Simulation summary

With PBEsol+D3(BJ), we obtain for MgCd$_3$Ge$_8$ [#166] (remark: doubtful: it includes the strain energy of another functional's geometry) an enthalpy of mixing ΔH$_{mix}$ from the R$\bar{3}$m end members MgGe$_2$ and CdGe$_2$ of 8.837 meV/atom.